GLLB-SC gives a 2D sheet of boron nitride (BN) (No. 42) (3 monolayers) a hole conductivity effective mass (directional harmonic mean) of 0.869 m₀.
PBEsol+D3(BJ) predicts that As1 Ge1 Se1 (No. 52) (remark: doubtful) has a hole conductivity effective mass (directional harmonic mean) of 2.461 m₀.
PBEsol+D3(BJ) gives Al1 Ga2 In1 O6 (No. 146) a hole conductivity effective mass (directional harmonic mean) of 1.600 m₀.
PBEsol predicts that Ca1 O6 Pb1 Sn1 Sr1 (No. 82) (remark: doubtful) has a hole conductivity effective mass (directional harmonic mean) of 1.711 m₀.
PBE+D3 predicts that a sheet of As2Se3 (C2/m) (2 layers) (remark: doubtful) has a hole conductivity effective mass (directional harmonic mean) of 0.281 m₀.
PBEsol predicts that Bi1 Sb1 Sc2 Se2 Te4 (No. 6) has a hole conductivity effective mass (directional harmonic mean) of 0.291 m₀.
LDA gives a 2D sheet of 3R-molybdenum disulfide (2 monolayers) a hole conductivity effective mass (directional harmonic mean) of 0.882 m₀.
PBE gives InGaSc2O6 (Cm) a hole conductivity effective mass (directional harmonic mean) of 2.417 m₀ and a maximum zone-centre phonon frequency ω_max of the modelled cell of 669.7 cm^-1.
PBEsol gives C2 Li3 Na1 O6 (No. 12) (remark: doubtful) a hole conductivity effective mass (directional harmonic mean) of 3.359 m₀.
PBE gives Mg3In2SiO8 (Cm) (remark: doubtful) a hole conductivity effective mass (directional harmonic mean) of 6.644 m₀.
PBEsol predicts that Al1 Ga2 N6 Sc3 (No. 12) has a hole conductivity effective mass (directional harmonic mean) of 0.257 m₀, a G_VRH of 139.4 GPa, a VRH Young's modulus of 335.8 GPa, a maximum zone-centre phonon frequency ω_max of the modelled cell of 643.9 cm^-1 and a mixing energy relative to ScAlN2 and ScGaN2 in the P4/mmm structure of -0.897 meV/atom.
PBE+D3(BJ) gives Br1 Cl2 Mg6 P3 (No. 155) a hole conductivity effective mass (directional harmonic mean) of 0.640 m₀.